Calculated properties

## reaction RhO(Cp)* → RhO* + (Cp)* on Rh(100)
harmonic transition-state theory on RPBE//rev-vdW-DF2 results
log10 of the reverse reaction rate per site in s⁻¹ at unit coverages and 300 °C: 4.5

## the aqueous cleavage of the Y-O bond of YF2(H2O)-OY(OH)2(H2O) (a cluster model of Y2O3) by H2O2 (keeping its O-O bond), 3 further explicit waters, etchant at 1 mol/L, a path on which the metal first binds the new group
ωB97M-V/SMD//B3LYP-D4 results
remark: this method missed its lab check; includes the metal's uptake of water; the metal may hold too few waters; forms with a further bridge, which can be much lower, were left out
electronic energy of the Y–O bond-forming first transition state with respect to the separated reactants: -146.2 kJ/mol
E<sub>el</sub>(INT1, bond intact, new non-water group on the metal) − E<sub>el</sub>(separated reactants): -156.4 kJ/mol
ΔE(TS2, H transfer) relative to separated reactants: -150.8 kJ/mol
E<sub>el</sub>(INT2) − E<sub>el</sub>(separated reactants) with the bond intact and a new non-H2O ligand on the metal: -162.2 kJ/mol
relative electronic energy of TS3 (H transfer, separated reactants set to zero): -159.1 kJ/mol

## aqueous-phase scission of the germanium–oxygen bond in Ge(OGeH<sub>3</sub>)<sub>2</sub>(OH)-OGeH<sub>3</sub> (a molecular model for GeO<sub>2</sub>) by HF, associative pathway, 3 additional explicit waters, etchant concentration 1 mol/L
ωB97M-V/SMD//B3LYP-D4 results
remark: this method missed its lab check
electronic energy ΔE of the prereaction complex referenced to the free reactants: -43.4 kJ/mol
electronic energy of the Ge–F bond-forming first transition state with respect to the separated reactants: -17.1 kJ/mol
electronic energy of the first intermediate (adduct) relative to the separated reactants: -43.8 kJ/mol
ΔE(TS2, H transfer) relative to separated reactants: -37.6 kJ/mol
ΔE<sub>el</sub>(separated reactants → adduct IM2): -62.6 kJ/mol
electronic energy of the third intermediate (an adduct) with respect to the isolated reactants: -61.8 kJ/mol

## Janus monolayer SnSiS<sub>2</sub> of SnS type with Si–S in the top sublayer and Sn–S in the bottom sublayer, initialized with a polar distortion and relaxed
r2SCAN+rVV10 results
remark: not checked against measurements; another form is lower than the polar one
E<sub>VBM</sub>(Γ) − E<sub>vac</sub> (top side): -5.833 eV
conduction band minimum at Y relative to the top vacuum level: -4.651 eV

## thermal ALD of CuAl on Al/Cu-terminated η2-CuAl(001) (axes b < c < a) from Cu(hfac)(vtms), then Al(CH3)2Cl, then H2, doses: 10 Pa for 2 s then 100 Pa for 10 s then 100 Pa for 10 s, with 5 s purges, hfac: hexafluoroacetylacetonate, vtms: vinyltrimethylsilane, SiC5H12
a mean-field microkinetic model on optB88-vdW//rev-vdW-DF2 (worse than guessing on published processes) results
remark: this model missed its lab check; the precursor already loosens a ligand as it lands; the model has no sink for the precursor's carbon, so any that stays limits growth; saturation is unsure, as dense layers rebuild the surface; no growth of CuAl, with solid Al2O3 favoured; that may be false, as this functional puts deposition too far uphill
net Al GPC at 400 °C: 0.0058 atoms/nm²
net Cu GPC at 400 °C: 0.013 atoms/nm²

## O vacancy in the near-interface region of amorphous Al<sub>2</sub>O<sub>3</sub> on a single WSe<sub>2</sub> layer, Al<sub>2</sub>O<sub>3</sub> (amorphous), 1.7 Å in from interface 1, site with aluminum coordination 3, μ<sub>e</sub> at the valence band top of WSe<sub>2</sub> (monolayer), energy referred to O<sub>2</sub> molecules
r2SCAN+rVV10 results
remark: one site in one model; not converged with the cell's size; a lower structure may be missing; not checked against measurements
formation energy, charge state +2: 5.68 eV

## ordered Hf<sub>0.5</sub>Zr<sub>0.5</sub>O<sub>2</sub> (Pc), La<sub>Hf</sub>-Al<sub>Zr</sub> complex, polar orthorhombic phase, Hf and Zr in alternate (001) planes, charge -2, atom: Hf with 7 O at 1.99 to 2.31 Å, 3.8 Å from the defect
r2SCAN ΔSCF results
remark: such values missed their lab check, which had only other elements; the frozen core may make Hf's shifts 10 to 20% too large
Hf 4f core-level binding energy shift from the defect-free crystal: -0.55 eV
initial-state component of the hafnium 4f XPS chemical shift, referenced to the defect-free host: -0.54 eV
core-hole screening component of the hafnium 4f XPS chemical shift vs. the defect-free crystal: -0.01 eV

## α-cristobalite SiO<sub>2</sub>(101) surface with 4.9 single silanol groups per nm², band of the antisymmetric C-H stretch of CH3 bonded to C (6 modes per cell) at the reacting site after the step O-HfCl3* + tBuOH → O-HfCl2(OtBu)* + HCl (earlier: HfCl4 binds at O-H and loses Cl as HCl), lateral cell size 1.6 nm²
rev-vdW-DF2 results
remark: the product may have lower forms
mean length of the bonds involved in the stretch: 1.102 Å

## aqueous cleavage of the Si-Si bond of SiF<sub>3</sub>-SiH<sub>2</sub>CH<sub>3</sub> (a cluster model of carbon-doped silicon) by OH⁻, associative pathway, 3 additional explicit waters, etchant concentration 1 mol/L
PBE0-D3(BJ)/SMD//B3LYP-D4 results
remark: this method missed its lab check
free energy of activation ΔG<sub>act</sub> (25 °C, max. rise from reactants or any prior minimum): 94.4 kJ/mol
log₁₀(k<sub>TST</sub>/s⁻¹) per bond (25 °C, [etchant] = 1 M): -3.7

## hydroxylated (0001) surface of α-Al<sub>2</sub>O<sub>3</sub> with a bridging OH density of 15.3 nm⁻², Br atom (bonded to Ga; accepting 2 H bonds from O; one of 3 alike) of intact adsorbed GaBr3, at a coverage of 0.73/nm²
PBEsol ΔSCF on r2SCAN+rVV10 geometries results
remark: not checked against measurements
Br 3d5/2 BE shift (reference: Br attached to Ga in GaBr<sub>3</sub> vapor): -2.40 eV

## baddeleyite (ZrO<sub>2</sub>), O<sub>i</sub>-Si<sub>Zr</sub> complex, charge +1, spin 1/2, about C1 symmetry, nucleus: Zr with 7 O at 2.06 to 2.25 Å, 3.01 Å from the atom with the most spin
HSE06 results
remark: the sign means little, as η is near 1
⁹¹Zr quadrupole coupling constant C<sub>Q</sub>: -25.3 MHz
EFG asymmetry parameter η: 0.95

## bare (111)-oriented gold surface, ordered monolayer of the carboxylic acid C12H25NO2 (R-COOH → RCOO* + ½ H2, R = 11-aminoundecyl), molecules packed at 5.49 per nm², 2 to a cell
BEEF-vdW on rev-vdW-DF2 geometries results
remark: not checked against measurements; without the herringbone reconstruction
reaction energy per molecule relative to the uncoated surface and gas-phase molecules (negative = favorable): -0.02 eV
bare-substrate work function: 5.37 eV

## clean w-ZnO(10-10), ligand transfer O* + GeF4 → O-GeF3* + F*, which hands F to a top Zn atom (originally bonded to 3 O), lateral cell area of 1.34 nm²
r2SCAN+rVV10 results
zero-point energy correction to the pre-reaction adsorption energy: 0.03 eV
ΔE<sub>ZPE</sub> for the reaction, from isolated reactants to product: 0.01 eV

## ordered In<sub>0.25</sub>Al<sub>0.75</sub>P (P-43m), Cr<sub>i</sub>, chemically ordered alloy
HSE06 results
remark: a lower state may be missing; a less sure level; less sure for a partly filled d or f shell; a charge may not be stable; the host's gap may be too narrow; this method missed its lab check
double donor level (2+/+) above E<sub>v</sub>: 0.23 eV
double donor level (2+/+) below E<sub>c</sub>: 2.17 eV

## solid Sc(C5HMe4)3 (C5HMe4 has SMILES Cc1c(C)c(C)[cH-]c1C), hypothetical molecular crystal isostructural with its lutetium counterpart, space group R-3, 2 formula units per primitive cell
PBE0-D4//rev-vdW-DF2 results
remark: the same calculation in rev-vdW-DF2 missed its lab check on differences between like compounds; melting and decomposition are ignored; this method overstates metal-organics' vapor pressures, on average over tenfold
log10 vapour pressure (Pa) at 25 °C: -2.8
log10 vapour pressure (Pa) at 175 °C: 3.9
log10 vapour pressure (Pa) at 225 °C: 5.3
log10 vapour pressure (Pa) at 275 °C: 6.3
sublimation point at 1 Torr: 394 K

## the reaction O2* → 2 O* on Ru(10-15) precovered with 2.2 tmm per nm², 1.35 nm² cell, tmm: trimethylenemethane
rev-vdW-DF2 results
remark: not checked against measurements; the layer rearranges into a lower form than its reference; an adsorbed state may be short-lived; it may split as it lands; the search may have missed a lower arrangement of the layer
surface reaction energy ΔE, each adsorbate in its own cell: -3.58 eV